r2SCAN gives Ga replacing In (GaIn) (site 2 of 5) in AgIn12Mg3 in P4/mmm, No. 123 (8.33% Ga doping) a density of states within about 0.4 eV of the Fermi energy of 0.357 states/eV per atom.
TASK gives neutral C in an interstitial position (C_i) in MnNi2Pd in P4/mmm, No. 123 (32-atom supercell) a density of states within about 0.4 eV of the Fermi energy of 0.591 states/eV per atom, a spin polarization near E_F of -48.88 %, a net spin magnetisation per cell of 42.19 Bohr magnetons and a maximum atom-resolved spin moment of 3.955 Bohr magnetons.
MS-B86bl gives AlAu3Ca2Ga4 in C222, No. 21 a density of states within about 0.4 eV of the Fermi energy of 0.395 states/eV per atom.
revTPSS predicts that AuFe4Ta in F-43m, No. 216 has a density of states within about 0.4 eV of the Fermi energy of 0.853 states/eV per atom, a spin polarization near E_F of -27.80 % and a maximum atom-resolved spin moment of 1.919 Bohr magnetons.
PBEsol predicts that Cu6MgO8 in Fm-3m, No. 225 has a density of states within about 0.4 eV of the Fermi energy of 0.453 states/eV per atom.
TASK predicts that Ga replacing Si (GaSi) (site 2 of 2) in barium disilicide in R-3m, No. 166 (1-in-16 replacement) has a density of states within about 0.4 eV of the Fermi energy of 0.256 states/eV per atom.
HSE06 predicts that MgNSc3 in Pm-3m, No. 221 has a density of states within about 0.4 eV of the Fermi energy of 0.537 states/eV per atom.
rMS-RPBEl gives AuLa2Pd3Sb4 in P-4m2, No. 115 a density of states within about 0.4 eV of the Fermi energy of 0.367 states/eV per atom.
HSE06 gives Ca replacing Mg (CaMg) in Cu2Ga2MgSr in C2/m, No. 12 (1-in-4 replacement) a density of states within about 0.4 eV of the Fermi energy of 0.365 states/eV per atom.
OFR2 gives IrNi2 in I4/mmm, No. 139 a density of states within about 0.4 eV of the Fermi energy of 1.646 states/eV per atom.
LDA predicts that Cu4Nb4Si4Ta in I4/m, No. 87 has a density of states within about 0.4 eV of the Fermi energy of 0.331 states/eV per atom.
MS2 gives S replacing N (SN) (next to 6 W) in MoN3W2 in P-6m2, No. 187 (1-in-12 replacement) a density of states within about 0.4 eV of the Fermi energy of 0.520 states/eV per atom.